With r²SCAN+rVV10 with HSE06 band edges, we obtain for a GaF₃ (101̄4)/NaCl (110) heterostructure a ΔEv (GaF₃ relative to NaCl) of -3.52 eV and a ΔEc (GaF₃ relative to NaCl) of -2.44 eV.
Calculations on a KCl (100)/KInTe₂ (211) heterostructure with r²SCAN+rVV10 with HSE06 band edges yield a ΔEv (KCl relative to KInTe₂) of -2.68 eV and a ΔEc (KCl relative to KInTe₂) of 2.30 eV.
Calculations on R-3m RbSmS2(10-14) on Imma Zn2SnO4(001) [spinel (100)] with r²SCAN+rVV10 with HSE06 band edges (remark: 4f levels left out) yield a ΔEv (RbSmS₂ relative to Zn₂SnO₄) of 1.36 eV and a ΔEc (RbSmS₂ relative to Zn₂SnO₄) of 1.63 eV.
With r²SCAN+rVV10 with HSE06 band edges, we obtain for P-4m2 AlInAs2(001) [zincblende (100)] on Fd-3m Si(100) a ΔEv (AlInAs₂ relative to Si) of -0.555 eV and a ΔEc (AlInAs₂ relative to Si) of -0.273 eV.
Calculations on Pm-3m KMgF3(110) on R3c BiFeO3(11-20) with r²SCAN+rVV10 with HSE06 band edges yield a ΔEv (KMgF₃ relative to BiFeO₃) of -3.64 eV and a ΔEc (KMgF₃ relative to BiFeO₃) of 2.78 eV.
Calculations on Fm-3m NaF(100) on P4/nmm Ba2OTe(001) with r²SCAN+rVV10 with HSE06 band edges yield a ΔEv (NaF relative to Ba₂OTe) of -4.63 eV and a ΔEc (NaF relative to Ba₂OTe) of 1.79 eV.
With r²SCAN+rVV10 with HSE06 band edges, we obtain for a ZnSe (110)/CoAl₂O₄ (110) heterostructure a ΔEv (ZnSe relative to CoAl₂O₄) of 1.21 eV and a ΔEc (ZnSe relative to CoAl₂O₄) of -1.54 eV.
Calculations on a BeS (110)/Si₂N₂O (110) heterostructure with r²SCAN+rVV10 with HSE06 band edges yield a ΔEv (BeS relative to Si₂N₂O) of 0.270 eV and a ΔEc (BeS relative to Si₂N₂O) of -2.30 eV.
Calculations on R-3m NaLuS2(10-14) on R-3m KLuS2(10-11), fit 2 with r²SCAN+rVV10 with HSE06 band edges yield a ΔEv (NaLuS₂ relative to KLuS₂) of -0.148 eV and a ΔEc (NaLuS₂ relative to KLuS₂) of -0.182 eV.
With r²SCAN+rVV10 with HSE06 band edges, we obtain for a NaCl (100)/Bi₁₂SiO₂₀ (110) heterostructure a ΔEv (NaCl relative to Bi₁₂SiO₂₀) of -0.909 eV and a ΔEc (NaCl relative to Bi₁₂SiO₂₀) of 2.41 eV.
With r²SCAN+rVV10 with HSE06 band edges, we obtain for a KMgF₃ (110)/Gd₂O₃ (110) heterostructure (remark: 4f levels left out) a ΔEv (KMgF₃ relative to Gd₂O₃) of -3.63 eV and a ΔEc (KMgF₃ relative to Gd₂O₃) of 0.771 eV.
With r²SCAN+rVV10 with HSE06 band edges, we obtain for a MgPdF₆ (0001)/SrNiF₆ (112̄0) heterostructure a ΔEv (MgPdF₆ relative to SrNiF₆) of 1.59 eV and a ΔEc (MgPdF₆ relative to SrNiF₆) of 2.00 eV.
With r²SCAN+rVV10 with HSE06 band edges, we obtain for a TiO₂ (101) [I4₁/amd]/CoF₂ (100) heterostructure a ΔEv (TiO₂ relative to CoF₂) of -0.441 eV and a ΔEc (TiO₂ relative to CoF₂) of -1.82 eV.
With r²SCAN+rVV10 with HSE06 band edges, we obtain for a hexagonal Si₃N₄ (101̄0)/Sb₂Te₃ (0001) heterostructure a ΔEv (Si₃N₄ relative to Sb₂Te₃) of -1.94 eV and a ΔEc (Si₃N₄ relative to Sb₂Te₃) of 3.63 eV.
Calculations on a Cs₂PbCl₆ (111)/Cs₂SnCl₆ (111) heterostructure with r²SCAN+rVV10 with HSE06 band edges yield a ΔEv (Cs₂PbCl₆ relative to Cs₂SnCl₆) of -0.0649 eV and a ΔEc (Cs₂PbCl₆ relative to Cs₂SnCl₆) of -1.56 eV.
Calculations on Fm-3m KCl(100) on I-42m Cu2HgSiTe4(001) with r²SCAN+rVV10 with HSE06 band edges yield a ΔEv (KCl relative to Cu₂HgSiTe₄) of -3.32 eV and a ΔEc (KCl relative to Cu₂HgSiTe₄) of 2.58 eV.
With r²SCAN+rVV10 with HSE06 band edges, we obtain for a hexagonal MoS₂ (0001)/MgF₂ (101) heterostructure a ΔEv (MoS₂ relative to MgF₂) of 4.94 eV and a ΔEc (MoS₂ relative to MgF₂) of -3.24 eV.
Calculations on a CaO (100)/monoclinic ZrO₂ (110) heterostructure, lattice match 2 with r²SCAN+rVV10 with HSE06 band edges yield a ΔEv (CaO relative to ZrO₂) of 0.352 eV and a ΔEc (CaO relative to ZrO₂) of 0.462 eV.
Calculations on a BaSnF₆ (101̄0)/Si (100) heterostructure with r²SCAN+rVV10 with HSE06 band edges yield a ΔEv (BaSnF₆ relative to Si) of -6.61 eV and a ΔEc (BaSnF₆ relative to Si) of 0.0284 eV.
With r²SCAN+rVV10 with HSE06 band edges, we obtain for a BaSnO₃ (110)/ZnSe (110) heterostructure a ΔEv (BaSnO₃ relative to ZnSe) of -2.69 eV and a ΔEc (BaSnO₃ relative to ZnSe) of -2.44 eV.
Calculations on a LiF (100)/La₂TiO₅ (100) heterostructure with r²SCAN+rVV10 with HSE06 band edges yield a ΔEv (LiF relative to La₂TiO₅) of -3.42 eV and a ΔEc (LiF relative to La₂TiO₅) of 3.34 eV.
Calculations on a MgBr₂ (0001)/NiCl₂ (0001) heterostructure with r²SCAN+rVV10 with HSE06 band edges yield a ΔEv (MgBr₂ relative to NiCl₂) of 0.207 eV and a ΔEc (MgBr₂ relative to NiCl₂) of 1.43 eV.
Calculations on a MgF₂ (110)/cubic CuI (110) heterostructure with r²SCAN+rVV10 with HSE06 band edges yield a ΔEv (MgF₂ relative to CuI) of -6.05 eV and a ΔEc (MgF₂ relative to CuI) of 1.03 eV.
Calculations on a La₂O₂S (011̄1)/BaSrTi₂O₆ (110) [perovskite (100)] heterostructure with r²SCAN+rVV10 with HSE06 band edges yield a ΔEv (La₂O₂S relative to BaSrTi₂O₆) of 1.25 eV and a ΔEc (La₂O₂S relative to BaSrTi₂O₆) of 2.03 eV.
With r²SCAN+rVV10 with HSE06 band edges, we obtain for P63mc CdBr2(0001) [4H polytype] on Immm Sr2PdO3(001) a ΔEv (CdBr₂ relative to Sr₂PdO₃) of -2.90 eV and a ΔEc (CdBr₂ relative to Sr₂PdO₃) of -1.04 eV.
With r²SCAN+rVV10 with HSE06 band edges, we obtain for a rhombohedral Al₂O₃ (0001)/AlInP₂ (100) [zincblende (110)] heterostructure a ΔEv (Al₂O₃ relative to AlInP₂) of -2.15 eV and a ΔEc (Al₂O₃ relative to AlInP₂) of 3.86 eV.
With r²SCAN+rVV10 with HSE06 band edges, we obtain for a SnO₂ (110)/Ag₂GeS₃ (100) heterostructure a ΔEv (SnO₂ relative to Ag₂GeS₃) of -2.49 eV and a ΔEc (SnO₂ relative to Ag₂GeS₃) of -1.26 eV.
Calculations on a CaCl₂ (010)/SiB₃ (100) heterostructure, lattice match 2 with r²SCAN+rVV10 with HSE06 band edges yield a ΔEv (CaCl₂ relative to SiB₃) of -2.43 eV and a ΔEc (CaCl₂ relative to SiB₃) of 2.42 eV.
With r²SCAN+rVV10 with HSE06 band edges, we obtain for Fm-3m NaCl(100) on I-42m Ag2ZnSnS4(110), fit 2 a ΔEv (NaCl relative to Ag₂ZnSnS₄) of -2.03 eV and a ΔEc (NaCl relative to Ag₂ZnSnS₄) of 3.33 eV.
Calculations on an Y₂SiO₅ (201̄)/MoSe₂ (0001) heterostructure with r²SCAN+rVV10 with HSE06 band edges yield a ΔEv (Y₂SiO₅ relative to MoSe₂) of -1.84 eV and a ΔEc (Y₂SiO₅ relative to MoSe₂) of 3.32 eV.
Calculations on a MgBe₂N₂ (101̄1)/ZnSe (100) heterostructure with r²SCAN+rVV10 with HSE06 band edges yield a ΔEv (MgBe₂N₂ relative to ZnSe) of -0.0317 eV and a ΔEc (MgBe₂N₂ relative to ZnSe) of 3.05 eV.
With r²SCAN+rVV10 with HSE06 band edges, we obtain for a LaCuO₂ (011̄2)/cubic CdS (100) heterostructure a ΔEv (LaCuO₂ relative to CdS) of -0.214 eV and a ΔEc (LaCuO₂ relative to CdS) of 1.49 eV.